Simulation summary

* cubic Mo3Si (Pm-3n, cubic), hafnium incorporated on the silicon sublattice: r2SCAN Bader charge on Hf 1.16 e, local magnetic moment on Hf 0 μ_B, defect relaxation volume 10.1 Å^3, shortest hafnium-molybdenum distance 2.80 Å
* amorphous form of InGaZnO4, In atom (with a share of the trapped electrons; neighbours O at 2.14, 2.18 and 2.33 Å; nearest metal Zn at 2.70 Å; 1.86 Å from the defect) at an O vacancy holding one H (charge -1; as H on metal; the missing O was bonded to 1 In, 1 Ga and 1 Zn; nearest metals Zn at 1.7 Å, In at 1.9 Å, Ga at 2.3 Å, Ga at 2.6 Å and Ga at 3.1 Å): LAK on r2SCAN geometries (remark: such values missed their lab check, which had only other elements; a learned potential made the glass; it may ionize in a larger cell; metals trap two of the electrons, and in HSE06 such forms are almost never as stable as charge +1) C_Q(¹¹⁵In) -361 MHz, electric-field-gradient (EFG) asymmetry η 0.67
* single B atom adsorbed on Ta(110): transition-state theory on PBEsol with r2SCAN+rVV10's prefactor (remark: the same calculation in r2SCAN+rVV10 missed its lab check on barriers) surface-diffusion hop rate per path, lowest-barrier direction, 25 °C 9.6e-06 s⁻¹, surface-diffusion hop rate per path, lowest-barrier direction, 100 °C 0.038 s⁻¹, surface-diffusion hop rate per path, lowest-barrier direction, 250 °C 490 s⁻¹, surface-diffusion hop rate per path, lowest-barrier direction, 400 °C 94000 s⁻¹
* oxygen vacancy near the GeO2/Ge(111) interface, 1.4 Å deep in the a-GeO2 layer measured from interface 1, bonded to 2 Ge: HSE06 (remark: one site in one model; one charge is only metastable; not converged with the cell's size; this method missed its lab check) +1/0 trap level above the valence band edge of amorphous GeO2 1.82 eV, depth of the (+1/0) defect level below the conduction band edge of amorphous GeO2 3.36 eV
* substitutional C at an inner N site in a freestanding MoSi2N4 monolayer: dielectric-dependent range-separated hybrid r2SCAN (remark: a shallow level, mostly set by the cell's size; depends on the cell's size; such values missed their lab check) (0/1-) acceptor level above the valence band 0.81 eV, (0/1-) acceptor level below the conduction band 2.04 eV, ε(0/-1) vs. vacuum -5.22 eV
* amorphous Ga-Zn oxide (Ga:Zn = 2:1), O atom (bonded to 1 Ga and 2 Zn; 3.51 Å from the defect) at interstitial H (charge -1; as H on metal; nearest metals Ga at 1.6 Å, Zn at 2.5 Å, Zn at 3.0 Å, Zn at 3.1 Å and Zn at 3.2 Å): LAK on r2SCAN geometries (remark: such values missed their lab check; a learned potential made the glass; usually not the lowest form at this charge) ¹⁷O C_Q 3.53 MHz
* O vacancy with added 2 F near the interface of SiO2 on Si0.75Ge0.25(001) strained to Si, in the amorphous SiO2, 0.4 Å away from interface 1: r2SCAN (remark: one site in one model; not checked against measurements) passivation energy gain relative to 2 free F atoms (positive = bound), for charge +2 both with and without the added atoms 11.77 eV, passivation energy gain relative to 2 free F atoms (positive = bound), for charge 0 both with and without the added atoms 10.39 eV, E_b relative to 2 isolated F atoms (E_b > 0 if bound), E_F at the valence band maximum of Si0.75Ge0.25 10.39 eV, energy gained on binding 2 isolated fluorine atoms, Fermi level at mid-gap of Si0.75Ge0.25 10.39 eV, E_b(2 F), free-atom reference, positive if bound, E_F at E_C(Si0.75Ge0.25) 10.39 eV
* HfZrO4 (Pc), Sr on Hf's site next to Y on Hf's site, an ordered alloy, in its lowest form at each charge: r2SCAN (remark: the pair may not be bound; not checked against measurements) V_rel (q = -3, E_F = VBM) 24.3 Å^3, relaxation volume at charge -3, Fermi level at the bottom of the conduction band 18.0 Å^3, rate of change of the formation energy with equibiaxial tensile strain in (001), charge -3, Fermi level at the top of the valence band -377 meV/%, strain derivative of the defect formation energy under uniaxial tension along [100], charge state -3, Fermi level at the VBM -42 meV/%
* bare Ni(111), ordered monolayer of the phosphonic acid C12H24F3O3P (R-PO(OH)2 → RPO3H* + ½ H2, R = 12,12,12-trifluorododecyl), 4.81 molecules per nm², 1 per cell: r2SCAN+rVV10 on rev-vdW-DF2 geometries (remark: not checked against measurements) per-molecule reaction energy ΔE_r (from the uncoated surface and gaseous reactant, ΔE_r < 0 favorable) -2.74 eV, substrate work function before coating 5.02 eV
* alpha-quartz SiO2 (P3221, trigonal), silver incorporated on the silicon sublattice, spin-polarized, total moment 1 μB at charge state 0 and 0 μB at charge state -1: r2SCAN ΔQ (0/-1) 6.83 amu^½ Å, maximum atomic displacement between charge states 0 and -1 0.50 Å
* clean (0001) surface of cobalt, W atom (in F5W; bonded to 5 F, and to Co of the surface) of the adsorbed product of the step WF6 → WF5* + F*, adsorption density 1.19 nm⁻²: r2SCAN on r2SCAN+rVV10 geometries (remark: the product may have lower forms) atoms-in-molecules (AIM) charge on W in the ground state 2.37 e, Bader charge on core-ionised W, counting the hole's positive charge 1.97 e, ground-state spin moment localized on W -0.36 μ_B, on-site spin magnetic moment μ_s of W (XPS final state, with core hole) 0.63 μ_B, increase in the adsorbate's Bader electron population with the core hole (an overestimate of the charge transfer) 1.24
* MgZnO2 (space group 26, Pmc2₁) with an In concentration of 6.6×10²⁰ cm⁻³ on Zn sites (3.12% of them), ordered alloy, neutral dopants in a periodic supercell, undoped r2SCAN lattice parameters, without SOC: LAK on r2SCAN geometries (remark: not checked against measurements) doped-to-undoped band velocity ratio at the Fermi surface, corrected for supercell band folding 0.96, unfolded spectral weight at the Fermi wave vector k_F 83 %, In-projected weight of the band at E_F 14 %, Fermi-surface band character from the original atom on the dopant site, before substitution 1.0 %